formula; system; theory; shortest scandium–ligand oxygen bond distance [angstrom]; longest bond length from Sc to the ligand's O [Å]; minimum Sc–O(H2O) bond distance [angstrom]; longest Sc–OH2 bond length [angstrom]
[Sc(NO3)(H2O)5]2+ in water; "pentagonal bipyramidal, singlet, ligand bound by 2 O; ligand, in any protonation state: nitrate"; B3LYP-D4/C-PCM with no outer waters; 2.246; 2.254; 2.135; 2.194